crystal, system, functional, remark, result
amorphous In-Ga-Zn-O (In:Ga:Zn = 3:2:1), O atom (of those within 4 Å) whose 1s level changes most at an O vacancy (charge +2), r2SCAN with a full core hole, such values missed their lab check; a learned potential made the glass; some sites aren't minima in HSE06; some sites include a lasting rearrangement of the glass, "shift of the centroid of the O K-edge absorption (relative to the same atom without the defect, mean over 36 sites) -0.07 eV; shift of the centroid of the O K-edge absorption (relative to the same atom without the defect, lowest of 36 sites) -0.53 eV; shift of the centroid of the O K-edge absorption (relative to the same atom without the defect, highest of 36 sites) 0.42 eV; scatter (1σ) of the shift of the centroid of the O K-edge absorption (over 36 sites) 0.21 eV; shift of the centroid of the O K-edge absorption (relative to the same atom without the defect, mean over the 4 sites where it's bonded to 2 In and 1 Ga) -0.01 eV; shift of the centroid of the O K-edge absorption (relative to the same atom without the defect, mean over the 5 sites where it's bonded to 2 In, 1 Ga and 1 Zn) -0.09 eV"
a-InZnO (In:Zn = 1:3), hydroxyl's O at interstitial H (charge +1), LAK with a full core hole on r2SCAN geometries, such values missed their lab check; a learned potential made the glass; some sites include a lasting rearrangement of the glass, "shift of the centroid of the O K-edge absorption (relative to the same atom without the defect, mean over 31 sites) 0.99 eV; shift of the centroid of the O K-edge absorption (relative to the same atom without the defect, lowest of 31 sites) 0.43 eV; shift of the centroid of the O K-edge absorption (relative to the same atom without the defect, highest of 31 sites) 1.40 eV; scatter (1σ) of the shift of the centroid of the O K-edge absorption (over 31 sites) 0.26 eV; shift of the centroid of the O K-edge absorption (relative to the same atom without the defect, mean over the 6 sites where it's bonded to 2 In and 1 Zn) 1.14 eV; shift of the centroid of the O K-edge absorption (relative to the same atom without the defect, mean over the 4 sites where it's bonded to 1 In and 1 Zn) 1.08 eV"
amorphous Ga-Zn oxide (Ga:Zn = 1:5), O atom (of those within 4 Å) whose 1s level changes most at an O vacancy (charge 0), LAK with a full core hole on r2SCAN geometries, such values missed their lab check; a learned potential made the glass; some sites include a lasting rearrangement of the glass, "shift of the centroid of the O K-edge absorption (relative to the same atom without the defect, mean over the 3 sites where it's bonded to 3 Zn) 0.06 eV; shift of the centroid of the O K-edge absorption (relative to the same atom without the defect, mean over the 9 sites where it's bonded to 4 Zn) 0.06 eV"
a-InGaO (In:Ga = 3:1), O atom (of those within 4 Å) whose 1s level changes most at an O vacancy (charge 0), r2SCAN with half a core hole, such values missed their lab check; a learned potential made the glass; some sites may ionize in a larger cell; some sites aren't minima in HSE06; some sites include a lasting rearrangement of the glass, "shift of the centroid of the O K-edge absorption (relative to the same atom without the defect, mean over the 3 sites where it's bonded to 3 In and 1 Ga) -0.14 eV; shift of the centroid of the O K-edge absorption (relative to the same atom without the defect, mean over the 5 sites where it's bonded to 4 In) -0.26 eV; shift of the centroid of the O K-edge absorption (relative to the same atom without the defect, mean over the 3 sites where it's bonded to 1 In and 2 Ga) -0.04 eV"